DFT results

Crystal; Space group; System; Theory; Seebeck coefficient at 300 K and an electron concentration of 10¹⁹ cm⁻³ in the constant relaxation time approximation [uV/K]; Transport effective mass at an electron density of 10¹⁹ cm⁻³ and 300 K [m_e]; Electron Fermi-surface complexity factor (carrier density 10¹⁹ cm⁻³, T = 300 K); Maximum n-type power factor at 300 K (τ = 10 fs) [μW/(cm K²)]; Doping-optimised n-type power factor along the most favourable axis at 300 K for a 10 fs scattering time [μW/(cm K²)]; Ratio of the maximum n-type power factor along the best axis to the worst-axis power factor at the same carrier concentration and 300 K
Ba3Ge4As6; C2/m, no. 12; temperature: 300, bands: hse06, doping: 19; Boltzmann transport at a constant relaxation time (r²SCAN's bands fitted to HSE06's, with spin-orbit coupling); -348; 0.56; 4.3; 21.9; 29.8; 1.9